Computed values

AlCoNi2C [P4/mmm]; PET-OMat-S (machine-learned potential); Hill shear modulus: 71.75 GPa; E_VRH: 193.3 GPa; c11: 375.1 GPa; c12: 124.5 GPa; c13: 121.8 GPa; c33: 412.5 GPa
Nb2AuC [#194]; PBEsol+DMFT; largest lasting magnetic moment of any d shell in the paramagnetic regime: 0.075 μ_B; instantaneous d-shell moment (maximum over sites): 1.695 μ_B; quasiparticle mass enhancement: 1.073
WMo2Se6 [#187], ε_biax = -3% in the (0001) plane; GFN1-xTB (tight binding) (remark: doubtful: it relaxed to a cell whose proportions differ from the given one's by over 8%); volume: 19.1 Å³ per atom
Pd2CoNi4 [#44]; DFT (PBEsol); total magnetic moment per atom: 0.74 μB per atom
SnReS4 [#156]; r2SCAN+rVV10 (remark: without LO-TO splitting); highest Γ-point phonon frequency: 410 cm^-1
Ba2ZnSn [#44]; DFT (r2SCAN); crystallographic density Dx: 5.628 g/cm3; mean nearest-neighbor separation: 3.106 Å; length of lattice vector a: 4.406 Å; cell parameter along the b axis: 5.618 Å; cell parameter along the c axis: 10.94 Å; average distance from the Sn site to its 2 nearest neighbors: 2.715 Å
LaPtGe [#194]; DFT (PBEsol); ΔHf: -1.07 eV per atom
L12 PtCo3, in the PtCu3 lattice; EAM (force field) (remark: without LO-TO splitting); highest Γ-point phonon frequency: 281 cm^-1
Zr3NiLiCuAl3 [#190], under an applied pressure of 6 GPa; DFT (PBEsol); density of states within about 0.4 eV of the Fermi energy: 0.633 states/eV per atom
Ba4Sn2SO7 [#12]; DFT (PBEsol) (remark: doubtful); hole effective mass (harmonic mean over directions): 0.956 mₑ
Cs2KSnOF5 [#107]; DFT (r2SCAN); theoretical smallest direct gap: 3.638 eV
Al5NPAs3 [#44], in the Ga5NPAs3 lattice; DFT (r2SCAN); theoretical electronic band gap: 1.30 eV
Sb3Ga3N5As [P3m1], -0.5% biaxial strain in the (0001) plane; r2SCAN+D3(BJ); ε⊥ (normal to the (0001) plane): 0.267 %
mixed-valence perovskite CsAuBr3, ε_biax = -0.8% in the (001) plane; DFT (PBEsol) (remark: doubtful: the gap is so narrow that the bands may be inverted); hole effective mass (harmonic mean over directions): 0.113 mₑ
CrPt6In [#123]; DFT (r2SCAN); volume: 15.5 Å³ per atom
Zr6RuO [#2]; DFT (PBEsol); density of states within about 0.2 eV of the Fermi energy: 0.621 states/eV per atom